According to DFT (PBEsol), the Sr2ZrTiO6(100) surface in #87 (5.7 Å film) has an IP of 5.06 eV.

At the DFT-LDA level, a 2D sheet of BN in #42 (3 layers) shows an IP of 6.01 eV.